Computed values

formula  symmetry  case  functional  electron affinity [eV]
InAl4As3Sb2  C2  (100) surface, 14.1 Å film  HSE  4.31